At the HSEsol level, the (10-10) surface of La3RuIn (P63/mmc) (6.5 Å film) (remark: doubtful: it includes the strain energy of another functional's geometry) shows a surface energy per unit area of 0.70 J/m^2. According to r²SCAN+rVV10, FeSeS(001) (No. 198) (film 5.5 angstroms in thickness) has a surface energy per unit area of 1.26 J/m^2.